{"formula": "wurtzite AlN", "sg": "P63mc", "case": "-0.8% biaxial strain in the (11-20) plane", "xc": "DFT (r2SCAN)", "strain energy per atom [meV atom⁻¹]": 1.919, "avg. in-plane stress (+ = tension) [GPa]": -3.450}
{"formula": "SrAl2Te4", "sg": "No. 125", "case": "under biaxial strain of -3% in the (110) plane", "xc": "PET-OMAD-S (machine-learned potential)", "strain energy per atom [meV atom⁻¹]": 12.10, "avg. in-plane stress (+ = tension) [GPa]": -2.127}
{"formula": "ordered FrNaTe0.75Se0.25", "sg": "No. 107", "case": "under uniaxial strain of +3% in the [110] direction", "xc": "r2SCAN+D3(BJ)", "strain energy per atom [meV atom⁻¹]": 2.701, "σ_uniaxial (tensile > 0) [GPa]": 0.721}
{"formula": "Ba2Tl2O5", "sg": "No. 46", "case": "under biaxial strain of +1.2% in the (001) plane", "xc": "PET-MAD-S 1.6 (machine-learned potential)", "strain energy per atom [meV atom⁻¹]": 2.209, "avg. in-plane stress (+ = tension) [GPa]": 1.597}
{"formula": "MgAgCl3", "sg": "No. 162", "case": "under biaxial strain of +2.4% in the (11-20) plane", "xc": "DFT (r2SCAN)", "strain energy per atom [meV atom⁻¹]": 3.045, "avg. in-plane stress (+ = tension) [GPa]": 0.858}
{"formula": "eta-AuSn4", "sg": "Ccce", "case": "+1.6% biaxial strain in the (001) plane, other dimensions held", "xc": "MACE-MPA-0 (machine-learned potential)", "strain energy per atom [meV atom⁻¹]": 4.529, "avg. in-plane stress (+ = tension) [GPa]": 1.650}
{"formula": "SrSnO3", "sg": "No. 63", "case": "under uniaxial strain of +1.6% in the [100] direction", "xc": "PBEsol+D3", "strain energy per atom [meV atom⁻¹]": 2.983, "σ_uniaxial (tensile > 0) [GPa]": 4.508}
{"formula": "InGaAlVAs4", "sg": "Pm", "case": "+0.8% uniaxial strain along [100]", "xc": "SevenNet-0 (machine-learned potential)", "strain energy per atom [meV atom⁻¹]": 0.311, "σ_uniaxial (tensile > 0) [GPa]": 0.471}
{"formula": "InGa3As3N", "sg": "No. 6", "case": "under uniaxial strain of +1.2% in the [001] direction", "xc": "DFT (r2SCAN)", "strain energy per atom [meV atom⁻¹]": 1.174, "σ_uniaxial (tensile > 0) [GPa]": 1.518}
{"formula": "Mg3BN3", "sg": "P63/mmc", "case": "+1.5% biaxial strain in the (0001) plane", "xc": "rVV10", "strain energy per atom [meV atom⁻¹]": 3.585, "avg. in-plane stress (+ = tension) [GPa]": 2.934}
{"formula": "PbO", "sg": "No. 62", "case": "under biaxial strain of -3% in the (100) plane", "xc": "rVV10", "strain energy per atom [meV atom⁻¹]": 7.157, "avg. in-plane stress (+ = tension) [GPa]": -2.098}
{"formula": "CsPb2F5", "sg": "No. 139", "case": "under uniaxial strain of +0.8% in the [100] direction", "xc": "r2SCAN+rVV10+SOC", "strain energy per atom [meV atom⁻¹]": 0.276, "σ_uniaxial (tensile > 0) [GPa]": 0.596}
{"formula": "In2AlN3", "sg": "No. 164", "case": "under biaxial strain of -2.4% in the (0001) plane", "xc": "DFT-PBEsol", "strain energy per atom [meV atom⁻¹]": 20.01, "avg. in-plane stress (+ = tension) [GPa]": -12.17}
{"formula": "KGeO6I", "sg": "No. 149", "case": "+2.4% axial strain along [1-100] at fixed cross-section", "xc": "OFR2", "strain energy per atom [meV atom⁻¹]": 4.347, "σ_uniaxial (tensile > 0) [GPa]": 4.388}
{"formula": "tetragonal SiS2", "case": "+2.25% shear deformation between [110] and [001]", "xc": "PET-OMAD-S (machine-learned potential)", "strain energy per atom [meV atom⁻¹]": 1.072, "shearing stress [GPa]": 0.696}
{"formula": "OsSi4P4", "sg": "P1", "case": "+1.5% uniaxial strain along [010]", "xc": "PET-OMat-S+D3(BJ) (machine-learned potential)", "strain energy per atom [meV atom⁻¹]": 2.403, "σ_uniaxial (tensile > 0) [GPa]": 3.085}
{"formula": "CsCl2", "sg": "I4/mmm", "case": "-0.5% uniaxial strain along [100]", "xc": "MACE-MPA-0 (machine-learned potential)", "strain energy per atom [meV atom⁻¹]": 0.046, "σ_uniaxial (tensile > 0) [GPa]": -0.065}
{"formula": "Rh3Zn2Sb", "sg": "No. 164", "case": "under uniaxial strain of +3% in the [11-20] direction", "xc": "DFT (r2SCAN)", "remark": "doubtful", "strain energy per atom [meV atom⁻¹]": 6.899}
{"formula": "Ag2Cu2TiTe4", "sg": "I-42m", "case": "+0.75% biaxial strain in the (001) plane", "xc": "DFT-PBEsol", "strain energy per atom [meV atom⁻¹]": 0.579, "avg. in-plane stress (+ = tension) [GPa]": 0.483}
{"formula": "InSe", "sg": "C2/m", "case": "-1.5% biaxial strain in the (100) plane", "xc": "PET-MAD-S 1.6+D3(BJ) (machine-learned potential)", "remark": "doubtful: it relaxed to a cell whose proportions differ from the given one's by over 8%", "strain energy per atom [meV atom⁻¹]": 2.273, "avg. in-plane stress (+ = tension) [GPa]": -0.899}
{"formula": "cubic CdTe", "case": "under uniaxial strain of +1% in the [111] direction", "xc": "rMS-RPBEl", "strain energy per atom [meV atom⁻¹]": 0.464, "σ_uniaxial (tensile > 0) [GPa]": 0.523}
{"formula": "Nb2TiSiC4", "sg": "No. 156", "case": "+4.5% shear deformation between [1-100] and [0001]", "xc": "hybrid DFT (HSE06)", "strain energy per atom [meV atom⁻¹]": 5.537, "shearing stress [GPa]": 3.319}
{"formula": "AgPbSeF", "sg": "P4/nmm", "case": "-1.5% biaxial strain in the (001) plane", "xc": "N12", "strain energy per atom [meV atom⁻¹]": 2.387, "avg. in-plane stress (+ = tension) [GPa]": -1.202}
{"formula": "AlB2", "sg": "No. 191", "case": "+2.4% axial strain along [11-20] at fixed cross-section", "xc": "MACE-MPA-0 (machine-learned potential)", "strain energy per atom [meV atom⁻¹]": 5.916, "σ_uniaxial (tensile > 0) [GPa]": 9.021}